Computed values

| Formula | Space group | Functional | Result |
|---|---|---|---|
| La4PdTe3 | Cmmm | r2SCAN+rVV10 | bare plasma frequency ωpl 2.36 eV; root mean square (RMS) electron velocity on the Fermi surface 3.34 ×10⁵ m/s; ρ0λ product 31.7 ×10⁻¹⁶ Ω m²; ωp,min 1.78 eV; ħω_p (max) 2.80 eV; resistivity × MFP along the best axis 23.1 ×10⁻¹⁶ Ω m² |
| Sc₄BiSbSe₂ | P2/m | r2SCAN | bare plasma frequency ωpl 3.63 eV; root mean square (RMS) electron velocity on the Fermi surface 4.80 ×10⁵ m/s; ρ0λ product 18.8 ×10⁻¹⁶ Ω m²; ωp,min 3.23 eV; ħω_p (max) 3.83 eV; resistivity × MFP along the best axis 17.0 ×10⁻¹⁶ Ω m² |
| Mn2TiGa | Fm-3m | r2SCAN | bare plasma frequency ωpl 5.27 eV; root mean square (RMS) electron velocity on the Fermi surface 4.70 ×10⁵ m/s; ρ0λ product 8.87 ×10⁻¹⁶ Ω m²; spin polarisation of the current 36 % |
| Sc₆HfAl | P4/mmm | r2SCAN | bare plasma frequency ωpl 1.88 eV; root mean square (RMS) electron velocity on the Fermi surface 1.77 ×10⁵ m/s; ρ0λ product 26.5 ×10⁻¹⁶ Ω m²; ωp,min 1.69 eV; ħω_p (max) 2.20 eV; resistivity × MFP along the best axis 20.3 ×10⁻¹⁶ Ω m² |
| WFe₄Ge | Imma | r2SCAN | bare plasma frequency ωpl 2.36 eV; root mean square (RMS) electron velocity on the Fermi surface 2.30 ×10⁵ m/s; ρ0λ product 22.2 ×10⁻¹⁶ Ω m²; ωp,min 1.68 eV; ħω_p (max) 2.97 eV; resistivity × MFP along the best axis 15.5 ×10⁻¹⁶ Ω m² |
| Ti2Si | Pnma | r2SCAN | bare plasma frequency ωpl 2.52 eV; root mean square (RMS) electron velocity on the Fermi surface 2.16 ×10⁵ m/s; ρ0λ product 17.9 ×10⁻¹⁶ Ω m²; ωp,min 1.92 eV; ħω_p (max) 3.07 eV; resistivity × MFP along the best axis 12.0 ×10⁻¹⁶ Ω m² |
| NpPtGa₅ | P4/mmm | r2SCAN | bare plasma frequency ωpl 3.79 eV; root mean square (RMS) electron velocity on the Fermi surface 5.24 ×10⁵ m/s; ρ0λ product 19.4 ×10⁻¹⁶ Ω m²; ωp,min 2.80 eV; ħω_p (max) 4.19 eV; resistivity × MFP along the best axis 16.3 ×10⁻¹⁶ Ω m² |
| Mo2Cr21C6 | Fm-3m | r2SCAN | bare plasma frequency ωpl 1.06 eV; root mean square (RMS) electron velocity on the Fermi surface 0.82 ×10⁵ m/s; ρ0λ product 39.3 ×10⁻¹⁶ Ω m²; spin polarisation of the current 8 % |